Computed values

Formula & Space group & observed & Functional & Result \\
\hline
Ti$_{10}$GeSb$_{6}$ & P$\bar{3}$1m & - & r2SCAN meta-GGA & ρ 6.83 g cm⁻³; decomposition energy ΔE$_{d}$ (compound minus competing phases) -13 meV atom⁻¹; cohesive energy 4.50 eV per atom; density of states at the Fermi level 0.69 per eV per atom \\
Ba8Nb7VO28 & Cm & - & r2SCAN meta-GGA & ρ 4.21 g cm⁻³; decomposition energy ΔE$_{d}$ (compound minus competing phases) 106 meV atom⁻¹; cohesive energy 6.37 eV per atom \\
RuMgO$_{4}$ & P2/c & - & r2SCAN meta-GGA & ρ 4.91 g cm⁻³; decomposition energy ΔE$_{d}$ (compound minus competing phases) 42 meV atom⁻¹; cohesive energy 4.82 eV per atom \\
erbium dititanate pyrochlore & - & density 7000 kg/m³ & r2SCANh & ρ 7.20 g cm⁻³; decomposition energy ΔE$_{d}$ (compound minus competing phases) -12 meV atom⁻¹ \\
ErRhIn & P-62m & - & r2SCAN meta-GGA & ρ 10.33 g cm⁻³; decomposition energy ΔE$_{d}$ (compound minus competing phases) 8 meV atom⁻¹; density of states at the Fermi level 0.57 per eV per atom \\
AgTbSe$_{2}$ & I4$_{1}$md & AgTbSe2 (tetragonal, AgYbS2 type, I41md): density 7.17 g/cm³ (X-ray) & rev-vdW-DF2 & ρ 7.17 g cm⁻³; decomposition energy ΔE$_{d}$ (compound minus competing phases) 71 meV atom⁻¹ \\
Pb$_{2}$HgO$_{6}$S & P$\bar{1}$ & - & r2SCAN meta-GGA & ρ 7.40 g cm⁻³; decomposition energy ΔE$_{d}$ (compound minus competing phases) -10 meV atom⁻¹; cohesive energy 3.92 eV per atom \\
tristrontium aluminate & I4/mmm & - & r2SCAN meta-GGA & ρ 4.83 g cm⁻³; decomposition energy ΔE$_{d}$ (compound minus competing phases) 43 meV atom⁻¹; cohesive energy 5.86 eV per atom \\
Sc5Hf5Si6 & Amm2 & - & r2SCAN+rVV10 & ρ 7.22 g cm⁻³; cohesive energy 6.02 eV per atom; density of states at the Fermi level 0.361 per eV per atom \\
Magnéli phase W$_{10}$O$_{29}$ & - & density 7.16 g/cm³ (β, theoretical (X-ray) density) & r2SCAN+U & ρ 7.08 g cm⁻³; decomposition energy ΔE$_{d}$ (compound minus competing phases) 8 meV atom⁻¹; density of states at the Fermi level 0.09 per eV per atom \\
PbNi$_{8}$Co$_{3}$P$_{8}$O$_{32}$ & P1 & - & r2SCAN+U & ρ 4.53 g cm⁻³; decomposition energy ΔE$_{d}$ (compound minus competing phases) 32 meV atom⁻¹ \\
ZnPdGd & P$\bar{6}$2m & - & r2SCAN+rVV10 & ρ 9.32 g cm⁻³; decomposition energy ΔE$_{d}$ (compound minus competing phases) 12 meV atom⁻¹; cohesive energy 4.18 eV per atom; density of states at the Fermi level 0.66 per eV per atom \\
GaTmS$_{3}$ & Ama2 & - & HSE06+D3 & ρ 4.71 g cm⁻³; decomposition energy ΔE$_{d}$ (compound minus competing phases) 68 meV atom⁻¹ \\
Ta$_{4}$CN$_{3}$ & Pm$\bar{3}$m & - & r2SCAN meta-GGA & ρ 15.04 g cm⁻³; decomposition energy ΔE$_{d}$ (compound minus competing phases) 284 meV atom⁻¹; cohesive energy 7.63 eV per atom; density of states at the Fermi level 0.39 per eV per atom \\
VSr$_{8}$Ba$_{23}$O$_{32}$ & P4/mmm & - & r2SCAN0 & ρ 5.82 g cm⁻³; decomposition energy ΔE$_{d}$ (compound minus competing phases) 59 meV atom⁻¹ \\
Sc$_{5}$Si$_{2}$Sb$_{2}$ & Cmce & - & r2SCAN+rVV10 & ρ 4.54 g cm⁻³; decomposition energy ΔE$_{d}$ (compound minus competing phases) -29 meV atom⁻¹; cohesive energy 5.03 eV per atom; density of states at the Fermi level 0.73 per eV per atom \\